Simulation summary

MgYCoCu3 in #160 was studied in LAK (remark: doubtful: it includes the strain energy of another functional's geometry), where its mixing enthalpy with respect to F-43m MgYCu4 and F-43m MgYCo4 equals 137.5 meV/atom.